First-principles data

Compound & Case & Functional & Remark & Result \\
\hline
GaN(0001), with three F for every four top Ga atoms & ligand transfer F* + SiCl2(CH3)2 → Cl* + SiFCl(CH3)2, which hands Cl to a top Ga atom (originally bonded to 3 N and 3 F), 1.40 nm² cell & transition-state theory on RPBE//r2SCAN+rVV10 & r2SCAN+rVV10 missed its lab check on barriers; a higher saddle may lie on the way; other bonds change too; the polar slab has an unscreened field & common logarithm of the elementary-step rate constant in s⁻¹ at 150 °C, referenced to the adsorbed state 8.5 \\
amorphous Ga-Zn oxide (Ga:Zn = 5:1) & Ga atom (neighbours O at 1.83, 1.84, 1.86 and 1.87 Å; nearest metal Ga at 3.06 Å; 2.59 Å from the defect) at interstitial H (charge 0; as unbonded H; nearest metals Zn at 2.4 Å, Ga at 2.6 Å, Ga at 2.7 Å, Ga at 2.7 Å and Ga at 2.8 Å) & HSE06 on r2SCAN geometries & a learned potential made the glass; this method's Ga and In couplings were 30 to 70% too small in two measured radicals; the isotropic part lacks core polarization; this form is never the stable one in HSE06 & Fermi contact term of the ⁶⁹Ga nucleus -40.9 MHz; smallest-magnitude ⁶⁹Ga A-tensor principal value -39.2 MHz; principal ⁶⁹Ga HFCC (middle in magnitude) -41.5 MHz; largest-magnitude principal component of the gallium-69 hyperfine interaction -42.1 MHz \\